DFT results

compound & symmetry & case & method & E_vac − EF [eV] \\
\hline
NiS & Fm-3m & (001) surface, 9.3 Å film & PBEsol & 5.20 \\
YCoC2(010) surface & Amm2 & d_slab = 11.3 Å & revPBE & 3.99 \\